Computed values

Task: estimate the LDA result for the (100) surface of CaMnO3 [Pnma] (5.3 Å film) (remark: not the ground state).
Answer: electron affinity 4.51 eV

Q: What does PBE give for nitrogen replacing carbon (site 3 of 3) in niobium titanium carbide NbTi3C4 [Pmmm, #47] (site fraction 1/16)?
A: The DOS within ~0.4 eV of E_F is 0.272 states/eV per atom.